Calculations on gaseous Zn(OSiMe3)2 (name: bis(trimethylsiloxo)zinc) with binary-encounter-Bethe (BEB) theory on Hartree-Fock orbitals with an ωB97M-V threshold (remark: not checked against measurements) yield a total EI cross section (70 eV) of 27.7 Å², a total EI cross section (100 eV) of 27.4 Å², a total EI cross section (200 eV) of 22.2 Å², a total EI cross section (500 eV) of 13.4 Å² and a total EI cross section (1000 eV) of 8.25 Å².
With binary-encounter-Bethe (BEB) theory on Hartree-Fock orbitals with an ωB97M-V threshold, we obtain for gaseous InMe2Et (name: ethyldimethylindium) (remark: not checked against measurements) a total EI cross section (70 eV) of 16.0 Å², a total EI cross section (100 eV) of 15.6 Å², a total EI cross section (200 eV) of 12.4 Å², a total EI cross section (500 eV) of 7.40 Å² and a total EI cross section (1000 eV) of 4.52 Å².
Calculations on gaseous As4 (name: tetraarsenic) with binary-encounter-Bethe (BEB) theory on Hartree-Fock orbitals with an ωB97M-V threshold (remark: not checked against measurements) yield a total EI cross section (70 eV) of 16.3 Å², a total EI cross section (100 eV) of 14.6 Å², a total EI cross section (200 eV) of 10.4 Å², a total EI cross section (500 eV) of 5.59 Å² and a total EI cross section (1000 eV) of 3.27 Å².
With binary-encounter-Bethe (BEB) theory on Hartree-Fock orbitals with an ωB97M-V threshold, we obtain for gaseous BMe2(NSi2H6) (name: (disilylamino)dimethylborane) (remark: not checked against measurements) a total EI cross section (70 eV) of 17.2 Å², a total EI cross section (100 eV) of 16.5 Å², a total EI cross section (200 eV) of 12.8 Å², a total EI cross section (500 eV) of 7.35 Å² and a total EI cross section (1000 eV) of 4.41 Å².
With binary-encounter-Bethe (BEB) theory on Hartree-Fock orbitals with an ωB97M-V threshold, we obtain for gaseous MnS (name: manganese monosulfide) (remark: not checked against measurements; its ionization threshold is unsure; Hartree-Fock's electronic state may differ from DFT's) a total EI cross section (70 eV) of 8.20 Å², a total EI cross section (100 eV) of 7.60 Å², a total EI cross section (200 eV) of 5.80 Å², a total EI cross section (500 eV) of 3.39 Å² and a total EI cross section (1000 eV) of 2.07 Å².
With binary-encounter-Bethe (BEB) theory on Hartree-Fock orbitals with an ωB97M-V threshold, we obtain for gaseous isoprene (name: 2-methyl-1,3-butadiene) (remark: not checked against measurements) a total EI cross section (70 eV) of 12.0 Å², a total EI cross section (100 eV) of 11.7 Å², a total EI cross section (200 eV) of 9.24 Å², a total EI cross section (500 eV) of 5.39 Å² and a total EI cross section (1000 eV) of 3.26 Å².